Within r2SCAN, tetragonal GdTb(PO₄)₂ (space group I4̄m2) is found to have a local magnetic moment on Gd excluding the Tb 4f moments of 6.88 μB.